First-principles data

Formula  System  Theory  Remark  ¹⁷O NMR quadrupolar coupling parameter C_Q [MHz]  Quadrupolar asymmetry parameter ηQ
a-InGaZnO4  O atom (bonded to 1 In, 2 Ga and 1 Zn; 2.98 Å from the defect) at an O vacancy holding one H (charge -1; as H on metal; the missing O was bonded to 2 Ga and 1 Zn; nearest metals Ga at 1.6 Å, Zn at 1.6 Å, Ga at 1.9 Å, Zn at 3.6 Å and Ga at 3.8 Å)  r²SCAN  such values missed their lab check; a learned potential made the glass; metals trap two of the electrons, and in HSE06 such forms are almost never as stable as charge +1; includes a lasting rearrangement of the glass  3.55  0.55